First-principles data

| crystal | space group | case | theory | remark | result |
|---|---|---|---|---|---|
| rock-salt PbS | - | N-for-S substitution (N$_{S}$) | DD-RSH-CAM | this method missed its lab check | maximum stable charge state 0.00 e; lowest thermodynamically stable charge state -1 e |
| InAlP$_2$ | P$\bar{4}$m2, no. 115 | Fe-for-In substitution (Fe$_{In}$) | hybrid DFT (HSE06) | this method missed its lab check | maximum stable charge state 0.00 e; lowest thermodynamically stable charge state -1 e |
| alpha-Ga2O3 | R-3c | Li on Ga's site | DD-RSH-CAM | a further charge may be stable | maximum stable charge state 3 e; lowest thermodynamically stable charge state -2 e |
| Al$_7$BN$_8$ | Cm, no. 8 | Ni-for-B substitution (Ni$_{B}$), chemically ordered alloy | hybrid DFT (HSE06) | this method missed its lab check | maximum stable charge state 0.00 e; lowest thermodynamically stable charge state -2 e |
| luzonite Ga$_3$AlAs$_4$ | - | Be-for-Ga substitution (Be$_{Ga}$), chemically ordered alloy | r2SCAN with HSE06 band edges | this method missed its lab check | maximum stable charge state 0.00 e; lowest thermodynamically stable charge state -1 e |
| 3R-MoS$_2$ | R3m, no. 160 | Li-for-Mo substitution (Li$_{Mo}$) | r2SCAN+rVV10 with HSE06 band edges | - | maximum stable charge state 0.00 e |
| Mg$_3$CdTe$_4$ | P$\bar{4}$3m, no. 215 | Sc-for-Cd substitution (Sc$_{Cd}$), chemically ordered alloy | hybrid DFT (HSE06) | a further charge may be stable; this method missed its lab check | maximum stable charge state 1 e; lowest thermodynamically stable charge state 0.00 e |
| Zn4SeS3 | P-43m | Si on Zn's site, an ordered alloy | DD-RSH-CAM | - | maximum stable charge state 2 e |